First-principles data

formula, symmetry, method, formation energy per atom [eV/atom]
K8Li6Be6GeF30, P3, r2SCAN+rVV10, -3.27
GaNbF6, R-3, r2SCAN+D4, -2.96
MgAg₇, P6̄m2, r2SCAN, -0.06
BaBeF4, Pnma, r2SCAN, -3.94
Cs₃NbS₄, I4̄3m, r2SCAN+rVV10, -1.45
CaAgPb₂O₆, Cmmm, r2SCAN, -1.30
NdZn₂, Imma, r2SCAN, -0.41
Na2PdBr6, P-31m, rev-vdW-DF2, -0.83
TlCuCdSe2, I-4m2, r2SCAN, -0.42
Li₂PtH₂, I4/mmm, r2SCAN+D4, -0.56
Sr2ZnWN4, P21/m, r2SCAN, -0.98
RbHgGeF₆, I4/mmm, HSE06, -2.34